DFT results

Formula, Space group, System, Theory, Remark, Result
beta-gallium oxide, "C2/m, no. 12", "Ga-site Li adjacent to Ga-site Sn, charge -1, on the Ga site with 6 O at 1.94 to 2.07 Å, atom: Sn with 6 O at 1.97 to 2.15 Å, part of the defect", r2SCAN ΔSCF, "such values missed their lab check, which had only other elements", "Sn 3d BE shift referenced to the tin-on-gallium defect with charge +1 -0.94 eV; initial-state component of the Sn 3d XPS chemical shift, referenced to tin substituting for gallium in the +1 charge state -0.95 eV; final-state relaxation contribution to the Sn 3d BE shift (reference: Sn on the Ga sublattice at charge +1) 0.01 eV"
α-tin monoxide, "P4/nmm, no. 129", "O vacancy adjacent to H in an interstitial position, charge +1, atom: Sn with 3 O at 2.16 to 2.20 Å, 2.3 Å from the defect", r2SCAN ΔSCF, "such values missed their lab check, which had only other elements; the H fills the vacancy", Sn 3d binding energy shift with respect to the pristine bulk 0.17 eV; initial-state contribution to the Sn 3d core-level shift relative to the perfect crystal 0.34 eV; screening contribution to the Sn 3d binding-energy shift with respect to the pristine crystal -0.17 eV